DFT results

Calculations on HfTaAl4 in F-43m with r2SCAN yield a K0 of 143 GPa.
With r2SCAN, we obtain for Nb2Al in P42/mnm a K0 of 167 GPa.
Calculations on La3Ga4Si2 in C2/m, #12 with r2SCAN yield a K0 of 81 GPa.
Calculations on Ba3As2O6 in P-1, #2 with r2SCAN yield a K0 of 52 GPa.
With r2SCAN, we obtain for Sc12Co6Si in Im-3, #204 a K0 of 81 GPa.
Calculations on LaNiPdGe2 in P4/nmm with r2SCAN yield a K0 of 120 GPa.
With r2SCAN, we obtain for sillenite-type Bi12GaO20 a K0 of 60 GPa.
With r2SCAN, we obtain for Y7Ir2Se2 in Imm2, #44 a K0 of 72 GPa.
Calculations on Ti8MoBi2 in C2/m with r2SCAN yield a K0 of 99 GPa.
With r2SCAN+rVV10, we obtain for Pb3O(BO3)F in Pbcm, #57 a K0 of 44 GPa.
Calculations on YScV2O8 in I-4m2 with r2SCAN yield a K0 of 149 GPa.
Calculations on Au8Ge in I4/mmm, #139 with r2SCAN yield a K0 of 139 GPa.
With r2SCAN, we obtain for Ni6Si5 in P21/m a K0 of 178 GPa.
Calculations on Ag4TiTe4 in I-42m, #121 with r2SCAN+rVV10 yield a K0 of 45 GPa.
With r2SCAN, we obtain for sodium bis(oxalato)borate in Cmcm, #63 a K0 of 23 GPa.
With r2SCAN, we obtain for CuMgP4O12 in C2/c, #15 a K0 of 67 GPa.
Calculations on LaPdGe in I41md, #109 with r2SCAN yield a K0 of 94 GPa.
With r2SCAN, we obtain for Mg2Ni3Ga2 in R-3m, #166 a K0 of 105 GPa.
Calculations on Ba3Ge4P6 in P21/m, #11 with r2SCAN+rVV10 yield a K0 of 52 GPa.
Calculations on Fe5Ni6Pd in Cmmm with r2SCAN yield a K0 of 189 GPa.
Calculations on Co3Al3Si4 in Im-3m, #229 with r2SCAN yield a K0 of 160 GPa.
With r2SCAN+U, we obtain for Mn2CrV3(PO4)6 in P1 a K0 of 144 GPa.
With r2SCAN, we obtain for LaCoGa2 in Cmmm a K0 of 84 GPa.
With r2SCAN, we obtain for YAu4ZnAl2 in R-3m, #166 a K0 of 112 GPa.